Compound	Space group	System	Theory	Result
Pd2Ni4ZnCd5	I4/mmm	at 6 GPa	optB88-vdW	V/N 15.0 Å³ per atom
In3BNSb3	R3m, #160	-	r2SCAN	heat of formation 0.30 eV per atom
MgAgSe2O6	C2/m, #12	-1.2% uniaxial deformation along [100]	SevenNet-l3i5 (machine-learned potential)	lowest optical phonon frequency at Γ (imaginary shown as negative) 78.95 cm-1
Hg2Zn4TeSSe4	C2, #5	-	PET-OMat-S+D3(BJ) (machine-learned potential)	Hill-averaged shear modulus GH 21.42 GPa; modulus of elasticity (Hill average) 56.96 GPa; Γ-point frequency of the computational cell's topmost phonon branch 293.2 cm-1; energy relative to the composition-weighted average of HgZn2SSe2 and HgZn2TeSe2 in their Imm2 forms 0.143 meV atom⁻¹; Poisson's ratio νH in the Hill approximation 0.330; isotropic aggregate VP 3.664 km s⁻¹